Simulation summary

DFT (r2SCAN) predicts that CrW₃Ta₂N₆ (C2/m, monoclinic) has a density of 14.45 g/cm³, a mean distance to the nearest neighbour of 2.150 Å, a lattice constant a of 14.76 Å, a lattice constant b of 2.856 Å, a lattice constant c of 5.721 Å and a β of the conventional cell of 90.03 °. HSE06+D3 predicts that Al4Se3SCl4 (P3m1) has a density of 2.763 g/cm³, a mean distance to the nearest neighbour of 2.183 Å, a lattice constant a of 7.481 Å, a lattice constant c of 6.431 Å, a mean distance from S to its 3 nearest neighbours of 2.313 Å and a mean distance from Se to its 3 nearest neighbours of 2.426 Å. DFT (r2SCAN) gives PtPd3As (C2/m) a density of 12.19 g/cm³, a mean distance to the nearest neighbour of 2.473 Å, a lattice constant a of 7.984 Å, a lattice constant b of 8.002 Å, a lattice constant c of 5.409 Å and a β of the conventional cell of 111.7 °. DFT (r2SCAN) gives Co₂LuY₃Mg₃ (Pm, monoclinic) a density of 4.970 g/cm³, a mean distance to the nearest neighbour of 2.744 Å, a lattice constant a of 7.507 Å, a lattice constant b of 3.670 Å, a lattice constant c of 8.173 Å and a β of the conventional cell of 110.2 °. HSE06+D3 gives ZrO₂I₂ (P1̄, triclinic) a density of 4.507 g/cm³, a mean distance to the nearest neighbour of 2.184 Å, a lattice constant a of 6.667 Å, a lattice constant b of 6.781 Å, a lattice constant c of 7.368 Å and a mean distance from O to its nearest neighbour of 1.459 Å. DFT (r2SCAN) gives Ga₂MgSeSTe₂ (P1, triclinic) a density of 4.456 g/cm³, a mean distance to the nearest neighbour of 2.439 Å, a lattice constant a of 5.868 Å, a lattice constant b of 6.018 Å, a lattice constant c of 6.880 Å and a mean distance from Se to its 3 nearest neighbours of 2.487 Å. DFT (r2SCAN) gives Ag₂FeSc₃ (Cmmm, orthorhombic) a density of 6.179 g/cm³, a mean distance to the nearest neighbour of 2.768 Å, a lattice constant a of 4.641 Å, a lattice constant b of 13.82 Å, a lattice constant c of 6.813 Å and a mean distance from Fe to its 8 nearest neighbours of 2.755 Å. DFT (r2SCAN) gives SnV₅ (Cmmm, orthorhombic) a density of 7.133 g/cm³, a mean distance to the nearest neighbour of 2.554 Å, a lattice constant a of 4.349 Å, a lattice constant b of 12.49 Å, a lattice constant c of 3.201 Å and a mean distance from V to its 8 nearest neighbours of 2.649 Å.